Computed values

r2SCAN run on trigonal Pb2MgSSe2 (P3m1, trigonal) finished: density = 6.840 g/cm³, mean distance to the closest neighbouring atom = 2.885 Å, cell parameter a = 4.123 Å, c lattice constant = 10.37 Å, average nearest-neighbor distance at the 6-coordinate Pb site = 3.038 Å
BLYP run on trigonal Sr2H3Br (P-3m1, trigonal) finished: static dielectric constant κ = 14.6
MACE-MPA-0 (machine-learned potential) run on rhombohedral potassium indium chloride (KInCl3) (R3, rhombohedral) finished: mean atomic volume = 33.6 A^3/atom
HSE12s run on CuAg2C3N3S3 (Cm) finished: calculated E_gap = 3.43 eV
r2SCAN run on monoclinic ordered Ga0.5Al0.5As0.75Sb0.25 (C2, monoclinic), -2% biaxial strain in the (001) plane finished: strain energy = 8.270 meV/atom, mean biaxial stress (tension positive) = -2.780 GPa
r2SCAN run on In3Al2As5 (I-4m2) finished: mean atomic volume = 26.1 A^3/atom
PET-MAD-S 1.6 (machine-learned potential) run on tetragonal intermetallic V2Ru3Zn (P4/mmm, tetragonal) (remark: without LO-TO splitting) finished: highest Γ-point phonon frequency = 331 1/cm
MACE-MPA-0 (machine-learned potential) run on rhombohedral ordered ZnS0.5Te0.5 (R3m, rhombohedral) (remark: without LO-TO splitting) finished: highest Γ-point phonon frequency = 289 1/cm